First-principles data

We ran SCAN on an Al2SSe2(110) slab (Imm2, orthorhombic) (10.8 Å thick film) and found that its ionization energy is 6.64 eV.

We ran HSE06 on Nb_Al (site 2 of 2) in CaAl2O4 (P2_1/m, monoclinic) (1 out of 8) and found that its theoretical widest gap near the Fermi level is 3.739 eV, its theoretical gap between filled and empty levels is 2.068 eV and its net spin moment of the cell is 2 μB.

When the (110) surface of TiNb3 (Fm-3m) (9.2 Å film) is calculated with r2SCAN+SOC, the work function is 4.53 eV.

We ran HSEsol on a Ta2Nb9(001) slab (C2/m, monoclinic) (12.4 Å thick film) and found that its theoretical band gap is 0.00 eV.

When Va_Ba⁰ (4-fold site) in Ba5Mg4In4 (P-1, triclinic) (relative to the pure elements, supercell of 26 atoms) is calculated with r2SCAN+SOC (remark: doubtful: it includes the strain energy of another functional's geometry), the formation energy is 0.97 eV.

We ran HISS on the (110) surface of ScAu2Si (Cmcm) (11.1 Å film) and found that its work function is 4.83 eV.

We ran r²SCAN on a SrLaCuTe3(010) slab (P2_1/m, monoclinic) (4.4 Å thick film) and found that its surface energy is 0.43 J/m2.

We ran HSE06 on Va_Ca⁰ in Ca2Cu4Zn3Al (P-4m2, tetragonal) (relative to the pure elements, supercell of 30 atoms) (remark: doubtful: it includes the strain energy of another functional's geometry) and found that its formation energy is 2.77 eV.

We ran r²SCAN on Si7C5 (Pm, monoclinic) and found that its density of states within about 0.4 eV of the Fermi level is 0.149 states/eV per atom.

We ran r²SCAN on the (110) surface of Mg3ZnIn2 (P4/mmm) (6.7 Å film) and found that its mean distance to the nearest neighbour is 2.926 Å, its distance between the film's outermost nuclei is 4.894 Å and its shortest distance between two atoms is 2.732 Å.

We ran PBEsol on Al_Zn in In2MnZnF6 (Fm-3m, cubic) (1 out of 4) (remark: doubtful: the moment doesn't fit the electron count, so bands are partly filled on this k-mesh) and found that its net spin moment of the cell is 19.67 μB and its largest spin moment on one atom is 4.302 μB.

We ran PBEsol on Sr2RhPtN (P4/mmm) and found that its density of states within about 0.4 eV of the Fermi level is 0.412 states/eV per atom.

We ran r²SCAN on Ni5Al3 (Pbam) and found that its formation energy is -0.56 eV/atom.

We ran HSE06 on C_i⁰ in Ta2Nb3C2N3 (P3m1, trigonal) (periodic cell with 40 atoms) and found that its density of states within about 0.4 eV of the Fermi level is 0.226 states/eV per atom.

When a La8Zn(110) slab (I4/mmm, tetragonal) (22.6 Å thick film) is calculated with r2SCAN+SOC (remark: doubtful: it includes the strain energy of another functional's geometry), the surface energy is 0.69 J/m2.

When Mg4La2IrRh (Amm2, orthorhombic) is calculated with SCAN+rVV10, the density of states within about 0.4 eV of the Fermi level is 0.615 states/eV per atom.